First-principles data

## BSb, sheet
LDA+SOC results
remark: doubtful
density of states within about 0.2 eV of the Fermi level: 0.413 states/eV per atom

## δ-WN
RPBE results
density of states within about 0.2 eV of the Fermi level: 0.539 states/eV per atom
mean Fermi velocity: 6.810 10⁵ m/s

## Pd3Sn [P-6m2]
r²SCAN results
density of states within about 0.2 eV of the Fermi level: 0.648 states/eV per atom
mean Fermi velocity: 4.290 10⁵ m/s

## WReO6, sheet
PBE results
remark: doubtful
density of states within about 0.2 eV of the Fermi level: 0.269 states/eV per atom

## tetragonal Mn2Al2PbGe [P4mm]
PBE results
density of states within about 0.2 eV of the Fermi level: 0.598 states/eV per atom
spin polarisation near the Fermi level: -64.65 %
largest spin moment on one atom: 1.715 μB

## θ-TaN
WC results
density of states within about 0.2 eV of the Fermi level: 0.036 states/eV per atom

## rhombohedral Ga4NPSb2 [R3m], at 1 gigapascals
optB88-vdW results
density of states within about 0.2 eV of the Fermi level: 0.153 states/eV per atom

## tetragonal Pb2TiMnO6 [P4/mmm]
LDA results
density of states within about 0.2 eV of the Fermi level: 0.176 states/eV per atom
spin polarisation near the Fermi level: 96.58 %
largest spin moment on one atom: 2.656 μB

## A15 Ta3Si [Pm-3n]
PBE results
density of states within about 0.2 eV of the Fermi level: 1.104 states/eV per atom

## β′-CdAg, constrained to the MgAg lattice
PBEsol results
density of states within about 0.2 eV of the Fermi level: 0.246 states/eV per atom
mean Fermi velocity: 14.68 10⁵ m/s
shear modulus (Hill average): 23.25 GPa
Young's modulus (Hill average): 65.15 GPa
elastic constant C11: 114.0 GPa
elastic constant C12: 107.9 GPa

## rock-salt ZrN [Fm-3m], (001) biaxial strain, ε∥ = +1.5%, ε⊥ = 0
AM05 results
density of states within about 0.2 eV of the Fermi level: 0.335 states/eV per atom
mean Fermi velocity: 10.08 10⁵ m/s
energy relative to the unstrained cell: 10.34 meV/atom
mean in-plane stress, positive in tension: 9.410 GPa

## ε-Ti2N [P42/mnm]
r²SCAN+rVV10 results
density of states within about 0.2 eV of the Fermi level: 0.456 states/eV per atom

## hexagonal BiSbS4 [P-6m2]
PBE+D3(BJ) results
density of states within about 0.2 eV of the Fermi level: 0.638 states/eV per atom

## Au2PbPSb [Amm2], +3.6% uniaxial strain along [010], other dimensions held
PBEsol results
density of states within about 0.2 eV of the Fermi level: 0.364 states/eV per atom
energy relative to the unstrained cell: 7.281 meV/atom
uniaxial stress, positive in tension: 2.422 GPa

## monoclinic MnMoS3 [P21/m]
LDA results
remark: not the ground state
density of states within about 0.2 eV of the Fermi level: 0.494 states/eV per atom
spin polarisation near the Fermi level: -0.75 %
largest spin moment on one atom: 1.588 μB

## ScTaP2Cl2 [P-6m2]
SCAN results
density of states within about 0.2 eV of the Fermi level: 0.539 states/eV per atom

## orthorhombic PdNiGe2 [Pmn21]
optB88-vdW results
density of states within about 0.2 eV of the Fermi level: 0.324 states/eV per atom

## NbO2, free-standing 2D crystal, uniaxial strain of +0.8% parallel to the shortest primitive vector
PBEsol results
remark: doubtful: the cells may differ in a second way, such as a distortion that only some of them made, so their differences needn't come from the stated change
density of states within about 0.2 eV of the Fermi level: 0.678 states/eV per atom
energy relative to the unstrained cell: -0.709 meV/atom
uniaxial stress, positive in tension: 0.715 N/m

## tetragonal Zr2CN [P4/mmm]
AM05 results
density of states within about 0.2 eV of the Fermi level: 0.249 states/eV per atom
mean Fermi velocity: 8.095 10⁵ m/s

## zinc-blende NbN
PBE results
density of states within about 0.2 eV of the Fermi level: 0.706 states/eV per atom
mean Fermi velocity: 3.620 10⁵ m/s
energy relative to the wurtzite structure: 38.10 meV/atom

## hexagonal MoN [P63/mmc], +1% equibiaxial strain in (0001)
PBE+rVV10L results
density of states within about 0.2 eV of the Fermi level: 0.406 states/eV per atom

## orthorhombic HfPdSi2 [Pmc21]
PBEsol results
density of states within about 0.2 eV of the Fermi level: 0.357 states/eV per atom

## RhPt2 [P-3m1]
PBEsol results
density of states within about 0.2 eV of the Fermi level: 1.805 states/eV per atom
mean Fermi velocity: 3.728 10⁵ m/s
Drude plasma energy (mean over directions): 8.180 eV
Drude plasma energy (in the basal plane): 8.296 eV
Drude plasma energy (along c): 7.941 eV
resistivity times mean free path, ρλ (mean over directions): 3.553 10⁻¹⁶ Ω m²

## rock-salt TiC [Fm-3m]
SCAN results
density of states within about 0.2 eV of the Fermi level: 0.128 states/eV per atom